HSE gives an In dopant on a Sc site (12-fold site) in tetragonal Sc2Y2O [No. 123] (1 of 12 replaced) a D(E) averaged from about 0.4 eV below to about 0.4 eV above EF of 0.696 states/eV per atom.
r2SCAN+rVV10 predicts that a neutral Nb vacancy in orthorhombic NbNa3S2Se2 [No. 42] (32-atom host supercell) has a net μ_spin per cell of 1 μB and a maximum local spin moment of 0.394 μB.
r²SCAN predicts that an Au dopant on a Pt site in tetragonal PtTiBa [No. 129] (1 of 8 replaced) has a lattice parameter a of 4.582 Å, a c lattice constant of 7.577 Å, a mean dopant-site bond length (CN = 4) of 2.672 Å and a change in cell volume per atom of 0.108 %.
r2SCAN+SOC gives tetragonal NaFrH2(100) surface [No. 129] (4.5 Å thick) a computed electronic band gap of 3.41 eV.
HSE gives the (100) surface of MoNi2Si2 [P4/mbm] (6.7 Å film) an E_vac − EF of 5.20 eV.
r2SCAN+SOC gives a neutral As vacancy (site 1 of 2) in rhombohedral La8As4PSe3 [No. 166] (32-atom host supercell) a D(E) averaged from about 0.4 eV below to about 0.4 eV above EF of 0.458 states/eV per atom.
r²SCAN predicts that orthorhombic PtPd5ScMg [No. 24] has a D(E) averaged from about 0.4 eV below to about 0.4 eV above EF of 0.796 states/eV per atom and a MgScPd6–MgScPt6 mixing energy (P4/mmm endmembers as reference) of -2.537 meV atom⁻¹.
GGA-PBEsol gives tetragonal Pd4Sr2As3 [No. 119] a volume per atom of 20.2 Å³ per atom.